Calculated properties

We ran r²SCAN-D4//ωB97X-D3(BJ) on the gas-phase ion-pair formation e⁻ + Ir(C5Me5)(cod) → Ir(C5Me5)⁻ + cod⁺ + e⁻ (cod: 1,5-cyclooctadiene) (remark: not checked against measurements) and found that its thermochemical threshold energy at 0 K is 12.45 eV.
When the formation of the SnH(NH3)⁺/H⁻ ion pair in electron collisions with free SnH2(NH3) molecules is calculated with B2GP-PLYP-D3(BJ)//ωB97X-D3(BJ) (remark: not checked against measurements), the thermochemical threshold energy at 0 K is 8.21 eV.